compound  symmetry  case  functional  typical distance from Co to the nearest Co [Å]  typical distance from Co to the nearest Al [Å]  typical distance from Al to the nearest Al [Å]
AlCo  No. 221  random distribution of Al on the Co sublattice, defect site fraction 11.8/100 overall, 24% on Co sites, spin-polarized with FM initial guess  PBEsol  2.86  2.41  2.58